First-principles data

Compound	System	Functional	Remark	Energy of the K conduction-band valley above the conduction-band minimum (undoped host) [eV]	Doping-induced change in the K conduction-valley energy relative to the CBM [eV]	Undoped-host depth of the valence-band extremum at K below the valence-band edge [eV]	Change on doping in the depth of the valence valley at K below the valence band edge [eV]
2H-MoTe$_2$ (P63/mmc) with a substitutional S_Te density of 5.4×10²⁰ cm⁻³ (2.08% of the Te sublattice)	layered bulk crystal, periodic neutral dopants, pristine r2SCAN+rVV10 cell, no SOC	r2SCAN on r2SCAN+rVV10 geometries	not checked against measurements	0.139	-0.030	0.071	0.032